Simulation summary

Calculations on triclinic AgGaP2S4Se2 (P1, triclinic) with r²SCAN+D3(BJ) yield a Γ-point frequency of the computational cell's topmost phonon branch of 555.4 cm-1 and an alloy formation enthalpy from the C2 parent compounds AgGaP2S6 and AgGaP2Se6 of 3.051 meV per atom.
Calculations on trigonal ordered Mg0.25Hg0.5Zn0.25S (P3m1, trigonal) with r2SCAN yield an effective mass of electrons of 0.12 m₀.
With r2SCAN, we obtain for rhombohedral BaNiPt2 (R-3m, rhombohedral) a ΔEf of -0.51 eV per atom.
Calculations on monoclinic ordered MoS0.5SeTe0.5 (Pm, monoclinic) (biaxially strained by -1% in the (001) plane) with SevenNet-l3i5+D3(BJ) (machine-learned potential) yield a mean atomic volume of 20.1 Å3/atom.
Calculations on LiNbTe2 (P63/mmc) with PBEsol yield an orientationally averaged effective hole mass (harmonic average) of 0.872 m₀, a Voigt–Reuss–Hill shear modulus of 36.18 GPa, a Young's modulus (Voigt–Reuss–Hill average) of 89.14 GPa, an elastic stiffness coefficient c11 of 114.9 GPa and an elastic stiffness coefficient c12 of 30.19 GPa.
Calculations on triclinic Au2InSScSe3 (P1, triclinic) with PET-MAD-S 1.6 (machine-learned potential) yield a Voigt–Reuss–Hill shear modulus of 15.35 GPa, a Young's modulus (Voigt–Reuss–Hill average) of 40.32 GPa, a polycrystalline Poisson's ratio ν (Hill average) of 0.314, a vL (polycrystal) of 2.852 km s⁻¹, a polycrystalline shear wave velocity of 1.486 km s⁻¹ and an elastic-constant Debye temperature TD of 170.3 K.
With r²SCAN+rVV10, we obtain for rhombohedral F3O4PSn3 (R3, rhombohedral) a ΔEf of -2.21 eV per atom.
With PBEsol, we obtain for cubic IrLiPbZr (F-43m, cubic) a mean atomic volume of 17.2 Å3/atom.
With r2SCAN, we obtain for rhombohedral Ga7NP3Sb3 (R3m, rhombohedral) (cell parameters taken from Ga7NP3As3) a D(E) averaged from about 0.4 eV below to about 0.4 eV above EF of 0.104 states/eV per atom.
Calculations on rhombohedral Al3CuNbTi (R3m, rhombohedral) with HSE06 yield a mean atomic volume of 15.1 Å3/atom.
With HSE12s, we obtain for cubic AlCu2Pt (F-43m, cubic) a mean atomic volume of 13.3 Å3/atom.
With PET-MAD-S 1.6 (machine-learned potential), we obtain for orthorhombic AsAuKRb (Ama2, orthorhombic) a ΔEf of -0.61 eV per atom.